First-principles data

hydroxylated α-cristobalite SiO2(101) (single silanols, 4.9 OH/nm²), band of the Si-O stretch of OH bonded to Si (mixed with the bend of OH bonded to Si; motion of the slab's own bonds; the lower in wavenumber of 2 such; one mode per cell) at the reacting site before the step O-Hf(C5H5)2Cl* + H2O → O-Hf(C5H5)2(OH)* + HCl (earlier: HfCp2Cl2 binds at O-H and loses Cl as HCl), A_cell = 1.6 nm²
functional: GGA-PBEsol
remark: such values missed their lab check in r2SCAN+rVV10
harmonic normal-mode frequency: 870 cm⁻¹

β-phase Si3N4 (0001) surface with areal densities of 6.0 NH2/nm² and 6.0 NH/nm², band of the C-N stretch of N bonded to C and Mo (mixed with the rock of CH3 bonded to C; skeletal bend at C bonded to three C and N; the lower in wavenumber of 2 such; one mode per cell) at the reacting site after the step N-H* + Mo(NtBu)2(NMe2)2 → N-Mo(NtBu)2(NMe2)* + HNMe2, A_cell = 1.5 nm²
functional: GGA-PBEsol
remark: such values missed their lab check in r2SCAN+rVV10; the product may have lower forms
harmonic normal-mode frequency: 1187 cm⁻¹

silicon (001) (clean, 2x1 reconstruction), band of the antisymmetric deformation of SnH3 bonded to Ge (2 modes per cell) at the reacting site after the step SnH4(g) → SnH3* + H* (at neighbouring atoms of two dimers in one row (bare Ge and bare Ge)), A_cell = 2.4 nm²
functional: rev-vdW-DF2
remark: the product may have lower forms
harmonic vibrational frequency (intensity-weighted average): 680 cm⁻¹

hydroxylated monoclinic HfO2(-111) slab carrying 2.3 bridging and 2.3 terminal OH groups per square nanometer, gain peak (mostly the antisymmetric deformation of CH3 bonded to C; the higher in wavenumber of 2 such) in the infrared difference spectrum (after less before, reacting groups only, field normal to the surface, 20 cm-1 line width) of the step O-H* + AlEt3 → O-AlEt2* + C2H6, A_cell = 1.3 nm²
functional: r2SCAN+rVV10
remark: such values missed their lab check in r2SCAN+rVV10; the product may have lower forms
harmonic normal-mode frequency: 1497 cm⁻¹

bare Mo(110), band of the antisymmetric C-H stretch of CH3 bonded to three Mo (one mode per cell) at the reacting site after the step OMe* → O* + CH3* (earlier: OMe is adsorbed alone), 1.1 nm² cell
functional: r2SCAN+rVV10
remark: such values missed their lab check in r2SCAN+rVV10; the product may have lower forms
harmonic normal-mode frequency: 2710 cm⁻¹
Morse estimate of the anharmonic vibrational wave number: 2578 cm⁻¹
harmonic wavenumber after deuteration (H → D): 1998 cm⁻¹